Calculated properties

[PBEsol+DMFT] TaZrSe2Te2 (P-3m1, trigonal), niobium atom occupying a tantalum lattice site (NbTa), 14.3% Nb-doped: maximum PM-phase persistent d-shell moment = 0.214 μB, largest equal-time local magnetic moment of any d shell = 1.776 μB
[PBEsol] Cu4Ni4Rh(1 1 0) (I4/mmm, tetragonal), 10.7 Å thick layer: net magnetic moment μ = 0.20 μB/atom
[PBEsol] Al2Ga3PAs4(0 1 0) (Cm, monoclinic), 8.0 Å thick layer: surface energy = 0.77 J m⁻²
[r2SCAN] Pb2CdSeTe2 (P3m1), (11-20) surface, 10.9 Å film: surface energy = 0.29 J m⁻²
[PBEsol] Sr4Bi2O (P21/m), neutral Bi interstitial, 28-atom cell (remark: doubtful): cell spin magnetic moment = 0.335 μB, largest atomic spin magnetic moment = 0.064 μB
[WC] SnMg4GeO8 (Cm, monoclinic): average electron effective mass = 0.31 mₑ
[r2SCAN] RhLaP (I4_1md, tetragonal), chlorine atom occupying a phosphorus lattice site (ClP), 1/10 substitution: DOS near E_F (about ±0.4 eV) = 0.508 states/eV per atom
[PBEsol] In8Sr (I4/mmm, tetragonal): enthalpy of formation = -0.15 eV/atom
[r2SCAN] GeSiCSn (Pm, monoclinic), neutral missing germanium atom (VGe) (next to 1 Si and 3 Sn), periodic cell with 32 atoms: DOS near E_F (about ±0.4 eV) = 0.130 states/eV per atom
[HSE06] Fe2Si(11-20) (P-3m1, trigonal), 7.8 Å thick layer: calculated bandgap = 0.00 eV
[HISS] AuSb2S2 (P2_1/m, monoclinic), 2D sheet, 1 layer thick (remark: doubtful: the k-mesh, or the interpolation on it, may be too coarse): DOS near E_F (about ±0.2 eV) = 0.128 states/eV per atom
[MEAM (force field)] Pd7Fe5(1 0 0) (C2/m, monoclinic), 13.2 Å thick layer: surface energy = 2.16 J m⁻²